crystal & case & theory & remark & Franck–Condon relaxation energy in charge state +1 after a vertical transition from charge state 0 [eV] & Huang–Rhys factor in charge state +1, starting from the geometry of charge state 0 & ħω_eff, charge state q = +1, along the +1/0 configuration coordinate [meV] & Franck–Condon relaxation energy in charge state 0 after a vertical transition from charge state +1 [eV] & Huang–Rhys factor in charge state 0, starting from the geometry of charge state +1 & ħω_eff, charge state q = 0, along the +1/0 configuration coordinate [meV] \\
\hline
zinc-blende SiGe & Re atom occupying a Si lattice site ($\mathrm{Re_{Si}}$), ordered alloy, total magnetic moment 2 μB for q = +1 and 1 μB for q = 0 & DD-r2SCAN & such values missed their lab check & 0.05 & 1.9 & 25 & 0.05 & 2.0 & 26 \\